First-principles data

Zr₃SiO (Cmcm, No. 63) was studied in DFT-r2SCAN, where its density of states within about 0.2 eV of the Fermi level equals 0.322 states/eV per atom.

ordered AlSb₀.₅As₀.₅ (P4/mmm, No. 123) (+2.4% axial strain in the [110] direction) was studied in DFT-PBEsol (remark: without LO-TO splitting), where its highest zone-center phonon frequency equals 286 cm⁻¹.

BiSeO (I4/mmm) (at 2 GPa) was studied in DFT-PBEsol, where its lowest optical phonon at the zone centre (negative if imaginary) equals 52.56 cm⁻¹.

Within HISS, SrPt₃In₂ intermetallic (P6/mmm, No. 191) (constrained to the SrPt₃Al₂ lattice) is found to have a lowest optical phonon at the zone centre (negative if imaginary) of 16.90 cm⁻¹.

Ba₂MgO₂I₂ (I4/mmm, No. 139) was studied in DFT-PBEsol, where its bulk modulus equals 24 GPa.

ordered Cd₀.₅Zn₀.₅Te (P4̄m2, No. 115) was studied in DFT-HSE06, where its calculated smallest direct gap equals 1.728 eV.

MgHg₄STe₄ (Imm2, No. 44) (-3% axial strain in the [001] direction) was studied in DFT-r2SCAN, where its calculated band gap equals 0.00 eV.

Within DFT-PBEsol, ordered Ga₀.₂Al₀.₈N (I4̄, No. 82) is found to have a mean electronic relative permittivity of 4.861, a long-wavelength refractive index (mean over directions) of 2.205 and a birefringence (extraordinary less ordinary index) of -0.002.

Within EAM (force field), Au₃Ag intermetallic (Pmm2, No. 25) (at a pressure of 1.5 GPa) (remark: without LO-TO splitting) is found to have a highest zone-center phonon frequency of 155 cm⁻¹.

the barium strontium sulfide BaSr₂S₃ (Immm, No. 71) was studied in DFT-PBEsol, where its volume equals 29.8 Å³ per atom.

Within PET-OMat-S (machine-learned potential), Ti₆Mo₃WAl₂ intermetallic (I4mm, No. 107) is found to have a formation energy of -0.20 eV per atom.

the copper magnesium chloride Cu₂MgCl₄ (P4̄2m, No. 111) was studied in DFT-PBEsol, where its volume equals 21.5 Å³ per atom.